Computed values

LDA predicts that tetragonal RuTiPb2O6 [#123] has a mass density of 9.363 g/cm3, an average nearest-neighbour interatomic distance of 2.090 angstrom, a unit-cell edge length a of 5.526 angstrom, a unit cell dimension c of 3.830 angstrom and an average distance from the Pb site to its 12 nearest neighbors of 2.745 angstrom.
MACE-MPA-0 (machine-learned potential) predicts that FePtNi2 [F-43m] has a formation enthalpy of -0.03 eV per atom.
PBE gives trigonal CuNa2ClBr2 [#156] a formation enthalpy of -1.18 eV per atom.
PBE predicts that fcc In has a mean density of states in a window of roughly ±0.2 eV centred on EF of 0.438 states/eV per atom, an avg. Fermi velocity vF of 14.54 10⁵ m/s and an energy relative to bcc of -14.61 meV atom⁻¹.